DFT results

Ag2ZnTiTe4 [I-4] was studied in r2SCAN, where its electron effective mass equals 0.65 electron masses.
trigonal magnesium mercury zinc telluride (Mg2HgZn3Te6) [P3m1] was studied in HSE06, where its electron effective mass equals 0.11 electron masses.
LaAg5F8 [I-4m2] was studied in PBEsol, where its electron effective mass equals 0.65 electron masses.
Within TASK, tetragonal strontium magnesium chromium oxide (Sr2MgCrO6) [I4/m] (remark: doubtful) is found to have an electron effective mass of 1.15 electron masses.
Within PBEsol+D3(BJ), trigonal ordered In0.5Al0.5N [P3m1] is found to have an electron effective mass of 0.14 electron masses.
Within LMBJ, trigonal sodium gallium sulfide (NaGaS2) [P-3m1] is found to have an electron effective mass of 0.58 electron masses.
InAl5P6 [P3m1] was studied in LDA, where its electron effective mass equals 0.39 electron masses.
tetragonal ordered Zn0.8Cd0.2S [I-4m2] was studied in TASK, where its electron effective mass equals 0.24 electron masses.
Within rMS-RPBEl, tetragonal ScBi2O4Br [P4/mmm] is found to have an electron effective mass of 0.25 electron masses.
hexagonal RbBrCl2 [P63/mmc] was studied in mTASK, where its electron effective mass equals 2.75 electron masses.
Within rVV10, hexagonal ordered In0.25Al0.75Se [P63mc] (remark: doubtful) is found to have an electron effective mass of 0.44 electron masses.
Ca2Mg2AsSe2Cl [Imm2] was studied in r2SCAN+rVV10, where its electron effective mass equals 0.25 electron masses.